r2SCAN predicts that the (001) surface of Sr2ZrTaO6 [C2/m] (ending in half a plane of Ta over 2 O) has an outer atoms move out from slab middle (Ta) of -0.58 Å.

r2SCAN predicts that the (001) surface of ZrGe2 [Cmcm] (ending in ZrGe2 over ZrGe2) has an outer atoms move out from slab middle (Zr) of -0.14 Å.

r2SCAN predicts that a (011)-oriented surface of CaCN2 [Pnma] (terminated by N over CaC) has an outer atoms move out from slab middle (N) of -0.24 Å.

r2SCAN predicts that a (10-14)-oriented surface of LiZr2(AsO4)3 [R-3c] (terminated by O over ZrO) has an outer atoms move out from slab middle (O) of -0.14 Å.

r²SCAN+U gives a (11-1)-oriented surface of Cr(BF4)2 [C2/c] (terminated by F over B) an outer atoms move out from slab middle (F) of 0.01 Å.

r2SCAN predicts that a (0001)-oriented surface of SmPdSb [P63/mmc] (terminated by a half-occupied layer of Sm over PdSb) has an outer atoms move out from slab middle (Sm) of -0.45 Å.

r²SCAN+U gives a (110)-oriented surface of Rb3CrF7 [P4/mbm] (terminated by a half-occupied layer of Rb2F2 over Rb) an outer atoms move out from slab middle (Rb) of -0.42 Å and an outer atoms move out from slab middle (F) of -0.35 Å.

r2SCAN predicts that a (0001)-oriented surface of Ba3MgSb2O9 [P63/mmc] (terminated by a half-occupied layer of Mg over BaO3) has an outer atoms move out from slab middle (Mg) of -0.53 Å.

r2SCAN gives the (10-11) surface of Sc4IrZnGa2 [R-3m] (ending in half a plane of Zn over Sc) an outer atoms move out from slab middle (Zn) of -0.12 Å.

r2SCAN predicts that a (111)-oriented surface of Heusler alloy Ru2TiGe (terminated by a half-occupied layer of Ti over Ru) has an outer atoms move out from slab middle (Ti) of -0.23 Å.

r2SCAN gives a (112)-oriented surface of ZnSO4 [Cmcm] (terminated by O over O and O) an outer atoms move out from slab middle (O) of -0.04 Å.

r²SCAN+rVV10 predicts that the (110) surface of C12H8Cl2CoN4S2 [P-1] (ending in half a plane of H over H) has an outer atoms move out from slab middle (H) of 0.02 Å.

r2SCAN gives a (101)-oriented surface of YPd5Ga2 [I4/mmm] (terminated by a half-occupied layer of Pd over Pd and Ga) an outer atoms move out from slab middle (Pd) of -0.20 Å.

r2SCAN predicts that the (111) surface of MgIn3 [Pm-3m] (ending in MgIn3 over MgIn3) has an outer atoms move out from slab middle (Mg) of -0.18 Å and an outer atoms move out from slab middle (In) of 0.00 Å.

r2SCAN predicts that a (111)-oriented surface of HfRh3 [Pm-3m] (terminated by HfRh3 over HfRh3) has an outer atoms move out from slab middle (Rh) of -0.05 Å and an outer atoms move out from slab middle (Hf) of -0.11 Å.

r2SCAN predicts that a (110)-oriented surface of Ta3Si [P42/n] (terminated by Ta over Ta and TaSi) has an outer atoms move out from slab middle (Ta) of -0.26 Å.

r2SCAN predicts that a (110)-oriented surface of HfFe4Al8 [I4/mmm] (terminated by a half-occupied layer of Fe over 2 Al) has an outer atoms move out from slab middle (Fe) of -0.16 Å.

r2SCAN gives a (103)-oriented surface of Ru2Al3 [I4/mmm] (terminated by Al over Ru) an outer atoms move out from slab middle (Al) of -0.07 Å.

r2SCAN gives the (10-10) surface of SrAs2O6 [P63/mcm] (ending in half a plane of SrO2 over As) an outer atoms move out from slab middle (O) of 0.01 Å and an outer atoms move out from slab middle (Sr) of -0.24 Å.

r2SCAN predicts that a (110)-oriented surface of monoclinic Pt3Si (terminated by Pt over Pt2Si) has an outer atoms move out from slab middle (Pt) of -0.18 Å.

r2SCAN gives a (01-1)-oriented surface of Hf7TiO16 [P-1] (terminated by 2 O over 2 O and HfTiO2) an outer atoms move out from slab middle (O) of 0.01 Å.

r2SCAN predicts that a (113)-oriented surface of Co8Pt3 [C2/m] (terminated by Co8Pt3 over Co8Pt3) has an outer atoms move out from slab middle (Pt) of 0.06 Å and an outer atoms move out from slab middle (Co) of -0.09 Å.

r²SCAN+rVV10 gives the (10-2) surface of C9H4MnN2O4 [P21/c] (ending in OH over H) an outer atoms move out from slab middle (O) of 0.01 Å and an outer atoms move out from slab middle (H) of -0.01 Å.

r2SCAN gives the (100) surface of Np2Se5 [P42/nmc] (ending in Se over Np2Se3) an outer atoms move out from slab middle (Se) of -0.34 Å.

r2SCAN gives a (101)-oriented surface of Cu2HgSnS4 [I-42m] (terminated by a half-occupied layer of Hg over S) an outer atoms move out from slab middle (Hg) of -0.96 Å.

r2SCAN gives the (10-11) surface of HgMo6S8 [R-3] (ending in half a plane of Hg over S) an outer atoms move out from slab middle (Hg) of 0.96 Å.

r2SCAN predicts that the (010) surface of CaMg2Ga [Cmcm] (ending in Ca over 2 Mg) has an outer atoms move out from slab middle (Ca) of -0.16 Å.

r2SCAN predicts that a (100)-oriented surface of Y3C4 [P4/mnc] (terminated by Y (out of Y3C3) over Y2C (out of Y3C3), YC2 (out of Y3C3), 2 C, Y2C3 (out of Y3C3) and Y3C4) has an outer atoms move out from slab middle (Y) of -0.19 Å.

r2SCAN gives the (11-1) surface of Sr2(O2)F2 [C2/m] (ending in F over O) an outer atoms move out from slab middle (F) of -0.12 Å.

r²SCAN+U predicts that a (001)-oriented surface of Cs2Ni(NO3)4 [P-1] (terminated by O over O and CsN) has an outer atoms move out from slab middle (O) of -0.03 Å.

r²SCAN+U gives the (100) surface of CrGeSbO6 [P42nm] (ending in 3 O over CrGeSb) an outer atoms move out from slab middle (O) of 0.09 Å.

r2SCAN predicts that the (100) surface of Sc3RuC4 [C2/m] (ending in Sc over 2 C) has an outer atoms move out from slab middle (Sc) of -0.14 Å.